Calculated properties

r2SCAN predicts that cubic TiSiO$_{4}$ (F-43m, #216) (remark: has imaginary modes; without LO-TO splitting) has a highest Γ-point phonon frequency of 1094 cm^-1.

r2SCAN gives rhombohedral TaAlBa$_{2}$S$_{6}$ (R-3m, #166) (remark: has imaginary modes; without LO-TO splitting) a highest Γ-point phonon frequency of 445 cm^-1.